Computed values

When Cs4RbI5 (Immm) is calculated with r2SCAN+rVV10, the energy separation between the two highest valence bands is 0.00 eV.